Calculated properties

[r2SCAN+rVV10] amorphous SiO2 of low density, reaction Si-O + HF → Si-F + H-O of one molecule with one Si-O bond, at one 1.61 Å bond picked for a low transition state, with the attacked Si bonded to 4 O, and the leaving O to 2 Si at an angle of 125° to the bond (remark: not checked against measurements; the glass is a bond-switching model): energy of the molecular precursor state relative to the gas-phase molecule plus the empty glass = -0.29 eV
[rev-vdW-DF2] Ru(EtCp)2 adsorbed on Ru(0001) precovered with 1.3 (EtCp) per nm², 1.59 nm² of surface per periodic cell (remark: this method missed its lab check on clean surfaces): adsorbate binding energy (negative = attractive) = -1.14 eV, E_ads − E_ads(clean surface), positive if weaker = 0.31 eV